DFT results

HSE06 predicts that Sn4Ge4SeSTe6 (space group Pm) (+1% biaxial strain in the (001) plane) has a computed E_gap of 0.67 eV.